DFT results

| formula | space group | method | compression modulus [GPa] |
|---|---|---|---|
| As2Fe3O16 | #2 | r2SCAN+U | 41 |